Calculated properties

Task: estimate the PBEsol result for trigonal Al3N2P (P3m1, No. 156).
Answer: N(E) within ~0.2 eV of EF 0.130 states/eV per atom, Voigt–Reuss–Hill shear modulus 59.37 GPa, modulus of elasticity (Hill average) 154.6 GPa, single-crystal elastic constant C11 205.5 GPa, single-crystal elastic constant C12 61.31 GPa and single-crystal elastic constant C13 88.70 GPa